With r2SCAN meta-GGA, we obtain for YbAuSi (Imm2, orthorhombic) a 3p-projected electron count per Si site in the occupied bands of 2.9 and an occupied Si 3p band centre relative to E_F of -3.67 eV.

With r2SCAN meta-GGA, we obtain for Y3Pd2Sn4 (C2/m, monoclinic) a volume of 24.0 Å³/atom.

Calculations on C15H7BBr4F2N2 (C2/c, monoclinic) with r²SCAN with spin–orbit coupling yield a valence-band spin-splitting energy of 0.00 meV, a VB spin-splitting coefficient α of 0.00 eV Å, a spin-splitting energy ΔE (CB) of 0.00 meV and a SOC-induced spin-splitting parameter α (conduction band) of 0.00 eV Å.

With r²SCAN+U, we obtain for SrLaMo2O8 (I-4) a total magnetic moment per atom of 0.00 Bohr magnetons per atom.

With r2SCAN meta-GGA, we obtain for EuPtSi (P2_13, cubic) a modulus of rigidity of 27.7 GPa, a Young's modulus (Y) of 75.6 GPa, a Poisson's coefficient ν of 0.36, a crystallographic density D_x of 9.42 g/cm3, an incompressibility K of 92.9 GPa and a Ranganathan–Ostoja-Starzewski anisotropy index of 0.46.

With r2SCAN meta-GGA, we obtain for Cu6AuZn (P-6m2, hexagonal) a density of states at the Fermi energy of 0.29 per eV per atom.

With r2SCAN meta-GGA, we obtain for Mn2CoRhAs2 (Pm, monoclinic) an average Bader charge of Mn of 0.92 e, an average Bader charge of Co of 0.03 e, an average Bader charge of Rh of -0.49 e and an average Bader charge of As of -0.69 e.

Calculations on Y3RhPd2In3 (P-62m) with r2SCAN meta-GGA yield an imaginary part of the interband dielectric function at 3 eV of 11 and an imaginary part of the interband dielectric function at 5 eV of 6.9.

Calculations on C4H8N10O4 (P21/c) with r²SCAN with spin–orbit coupling yield a SOC-corrected r2SCAN band gap of 3.80 eV.

Calculations on LiGd2IrO6 (P2_1/c, monoclinic) with r2SCAN meta-GGA yield a current spin polarization of 100 %.

Calculations on Ba2CuO2I (P2_1/m, monoclinic) with r²SCAN+rVV10 yield a 11 component of the elastic stiffness tensor in Voigt notation of 45.1 GPa, a 12 component of the elastic stiffness tensor in Voigt notation of 34.6 GPa, a 13 component of the elastic stiffness tensor in Voigt notation of 19.4 GPa, a 22 component of the elastic stiffness tensor in Voigt notation of 64.5 GPa, a 23 component of the elastic stiffness tensor in Voigt notation of 19.8 GPa and a 33 component of the elastic stiffness tensor in Voigt notation of 50.6 GPa.

Calculations on CdZnTiO4 (Cmcm) with r2SCAN meta-GGA yield an E_above_hull of 83 meV atom⁻¹, a cohesive energy (E_coh) of 4.86 eV/atom and a crystallographic density D_x of 5.35 g/cm3.